* surface reaction Si2H6_ad → SiH3SiH2_ad + H_ad on Si-terminated MoSi2(112) (tetragonal phase) in the presence of 16.9 coadsorbed F per nm², 1.24 nm² cell: harmonic transition-state theory on r²SCAN+rVV10//rev-vdW-DF2 (remark: the same calculation in rev-vdW-DF2 missed its lab check on clean surfaces' barriers; the layer has a lower arrangement that the search missed; the surface itself rearranges; the layer rearranges into a higher form than its reference, and a lower one may exist; may include a further rebuilding of the surface) log10(reaction probability per collision from the gas) at 300 °C, site blocking by the layer ignored -10.7
* the aqueous cleavage of the Si-O bond of Si(OH)3-OB(OH)3⁻ (a cluster model of borosilicate glass) by water (helped by NH3), 3 further explicit waters, etchant at 1 mol/L, associative path: PBE0-D3(BJ)/SMD//B3LYP-D4 (remark: this method missed its lab check; in ωB97M-V/SMD it lies below a neighboring minimum, so is no barrier from that side) relative Gibbs energy of TS2 (hydrogen transfer, 25 °C, separated reactants as zero) 52.1 kJ mol⁻¹
* S diffusion along the coincidence interface of Cu(111) with two sheets of graphene, matched at 12:13 surface cells, rotated by 16.1°, graphene strained by -1.5% and -1.5%: r²SCAN+rVV10 (remark: the same calculation in r2SCAN missed its lab check; an idealized interface) E_segr vs the solute in its ground-state site in bulk Cu (<0 = bound) -1.52 eV
* (101) surface of α-cristobalite SiO2 with a single-silanol density of 4.9 nm⁻², N atom (in C4H11N2Sb; bonded to 2 C and Sb) of the adsorbed product of the step O-Sb(NMe2)2* + H → O-Sb(NMe2)(NMeCH2)* + H2 (earlier: Sb(NMe2)3 binds at O-H and loses NMe2 as HNMe2), coverage 0.61 per nm²: r²SCAN on r²SCAN+rVV10 geometries (remark: the product may have lower forms) Q_Bader of N (ground state) -1.39 e
* Si in Fd-3m, interstitial Pt at the 90° Shockley partial, Burgers vector 1/6⟨112⟩, line along ⟨110⟩, glide plane (111), core structure: glide set, with the single-period reconstruction, one defect per 15.4 Å of line: dielectric-dependent r²SCAN hybrid on r²SCAN geometries (remark: the same calculation in r2SCAN missed its lab check; the clean core has a lower form, which was corrected for) defect–dislocation interaction energy at defect charge q = 0, with attraction counted as positive 1.21 eV
* 5-atom tantalum nucleus on the surface of monolayer WS2, lowest form found, unreacted with the surface: rev-vdW-DF2 (remark: the same calculation in r2SCAN+rVV10 missed its lab check; the intact adatom is only metastable) energy per atom to break the cluster up completely into isolated adatoms on the surface 3.20 eV
* amorphous indium-zinc oxide (1:5 In:Zn), Zn atom (neighbours O at 1.93, 2.00 and 2.07 Å; H at 1.62 Å; nearest metal Zn at 2.57 Å; 1.62 Å from the defect) at an O vacancy holding one H (charge +1; as H on metal; the missing O was bonded to 4 Zn; nearest metals Zn at 1.9 Å, Zn at 2.0 Å, Zn at 2.1 Å, Zn at 3.1 Å and Zn at 3.1 Å): r2SCAN meta-GGA (remark: not checked against measurements; a learned potential made the glass; without the cell's charged background, about 0.2 eV higher per unit of positive charge; with the core hole its sign may differ) initial-state contribution to the Zn 1s binding energy shift from the average over Zn atoms in the defect-free film 0.80 eV, initial-state zinc 1s core-electron binding energy minus that of the same atom without the defect 0.68 eV
* perovskite BaZrO3 supercell of 8 formula units with 2 Ba replaced by La and another 1 Ba removed, lowest arrangement found, stress-free, space group Pm, pseudocubic axes a ≤ b ≤ c: r²SCAN+rVV10 (remark: this method missed its lab check; the cell is polar, so this may be a frozen ferroelectric's response) a-axis soft-mode frequency 124 cm-1, polar soft-mode frequency ωSM along b 42 cm-1, frequency of the soft mode polarized along c 224 cm-1, soft-mode fraction of the ionic dielectric constant along a 0.14, b-axis soft-mode contribution normalized to the b-axis ionic dielectric constant 0.38, proportion of the ionic dielectric response along c arising from the soft phonon 0.12